Computed values

crystal  space group  system  method  remark  result
bixbyite In2O3  Ia-3  W on In's site next to a vacancy of In, charge +1, spin 1/2, on the In site with 6 O at a mean 2.18 Å and the In site with 6 O at a mean 2.19 Å, about C1 symmetry, nucleus: In with 6 O at 2.11 to 2.22 Å, 2.16 Å from the atom with the most spin  HSE06 hybrid DFT  this charge is never the stable one  quadrupolar coupling constant C_Q of ¹¹⁵In -107 MHz; η_EFG 0.53; N↑ − N↓ in the atom's Voronoi cell -0.006 electrons; net s-electron spin within the atom's projector augmented-wave sphere -0.005 electrons; integrated p spin density inside the atomic PAW sphere -0.007 electrons; d-orbital spin population in the atom's PAW sphere 0.001 electrons
InGaZnO₄ (IGZO)  #10  W(In)–Zn(Ga) center, Ga and Zn ordered in rows, charge 0, spin 1, on the In site with 6 O at a mean 2.19 Å, about Cs symmetry, nucleus: In with 6 O at 2.14 to 2.21 Å, 3.32 Å from the atom with the most spin, mean of 2 alike  DD-PBE0 on HSE06 geometries  sensitive to the k-mesh  quadrupolar coupling constant C_Q of ¹¹⁵In 158 MHz; N↑ − N↓ in the atom's Voronoi cell 0.020 electrons
monoclinic gallium(III) oxide  -  In(Ga)–V(Ga) center, charge -1, spin 1, on the Ga site with 4 O at a mean 1.84 Å and the Ga site with 6 O at a mean 2.00 Å, about Cs symmetry, nucleus: In with 6 O at 2.08 to 2.23 Å, part of the defect, 3.51 Å from the atom with the most spin  r²SCAN on HSE06 geometries  -  quadrupolar coupling constant C_Q of ¹¹⁵In 128 MHz; N↑ − N↓ in the atom's Voronoi cell 0.000 electrons